First-principles data

Ce1 F8 Fe2 (Cm, no. 8) by r2SCAN+U => Ce magnetic moment 0.88 μB
Ca1 Cr1 Mg30 O32 (P4/mmm, no. 123) by r2SCAN+U => Cr magnetic moment 3.16 μB
Al1 Fe8 Ta1 Zr2 (R3m, no. 160) by DFT-r2SCAN => Ta magnetic moment -0.73 μB, Al magnetic moment -0.13 μB
Cl15 Co1 Pa6 (Im-3m, no. 229) by r2SCAN+U+rVV10 => Co magnetic moment -0.19 μB
C12H18MnO14S2 (P-1, no. 2) by r2SCAN+U+rVV10 => Mn magnetic moment 4.23 μB
Cl2 Cs1 F6 Re1 (P21/c, no. 14) by DFT-r2SCAN => Re magnetic moment 0.91 μB
Ba1 O8 Sc1 V2 (P-3m1, no. 164) by DFT-r2SCAN => V magnetic moment -0.06 μB
HfZrFe4 (F-43m) by DFT-r2SCAN => Hf magnetic moment -0.60 μB, Zr magnetic moment -0.69 μB, Fe magnetic moment 2.49 μB
CaNp(PO4)2 (C2) by r2SCAN+U => Np magnetic moment 2.68 μB
Al1 Fe4 Ti1 (F-43m, no. 216) by DFT-r2SCAN => Ti magnetic moment -1.13 μB, Fe magnetic moment 2.28 μB, Al magnetic moment -0.14 μB
Ba1 Ni1 O6 Pu1 (P21/c, no. 14) by r2SCAN+U => Ni magnetic moment 0.98 μB
B4 O12 Sc3 Yb1 (P-1, no. 2) by DFT-r2SCAN => Yb magnetic moment 0.94 μB
Co1 Cr2 Ir5 (Amm2, no. 38) by DFT-r2SCAN => Co magnetic moment -1.94 μB
Am2 Cl6 K1 (P-31m, no. 162) by r2SCAN+rVV10 => Am magnetic moment 6.16 μB
In1 Si1 Sr4 (C2/c, no. 15) by DFT-r2SCAN => In magnetic moment 0.13 μB
Ni9 Pd1 Sb2 (P4/mmm, no. 123) by DFT-r2SCAN => Pd magnetic moment 0.18 μB
Hf1 P4 Sr2 U1 (P2/m, no. 10) by DFT-r2SCAN => U magnetic moment 1.85 μB
Cl6 I2 Rb3 U1 (C2/m, no. 12) by r2SCAN+U => U magnetic moment 1.17 μB
K3LaCe2S6 (C2/m) by r2SCAN+rVV10 => Ce magnetic moment 0.99 μB
Ag3 Ni3 O8 Pd1 (C2/m, no. 12) by r2SCAN+U => Pd magnetic moment -0.03 μB
C3 Cr1 Sc3 (Cmcm, no. 63) by DFT-r2SCAN => Cr magnetic moment 0.03 μB
Fe5 Ir1 Ni6 (Immm, no. 71) by DFT-r2SCAN => Ir magnetic moment 0.70 μB
Cs3PuF7 (Cm) by DFT-r2SCAN => Pu magnetic moment 3.52 μB
Eu(OH)Br·2H2O (P4/nmm, no. 129) by r2SCAN+rVV10 => Eu magnetic moment 6.81 μB
La1 Na4 Np3 Se8 (R-3m, no. 166) by r2SCAN+rVV10 => Np magnetic moment 3.73 μB
K3TiBr6 (P21/c) by r2SCAN+U+rVV10 => Ti magnetic moment 0.89 μB
Au1 Pd2 Rh1 (R-3m, no. 166) by DFT-r2SCAN => Rh magnetic moment 1.29 μB, Pd magnetic moment 0.38 μB
F5 Na1 O1 Pu1 Rb2 (I4mm, no. 107) by r2SCAN+U => Pu magnetic moment 3.28 μB, O magnetic moment -0.11 μB
manganese hexafluorozirconate (C2/m, no. 12) by r2SCAN+U+rVV10 => Mn magnetic moment 4.22 μB
Mg30 Nb1 O32 V1 (P4/mmm, no. 123) by r2SCAN+U => Nb magnetic moment 1.43 μB, V magnetic moment -2.23 μB
NaSrTiF6 (P212121) by r2SCAN+U => Ti magnetic moment 0.71 μB
Ag1 In3 Ti12 (P4/mmm, no. 123) by DFT-r2SCAN => Ag magnetic moment 0.06 μB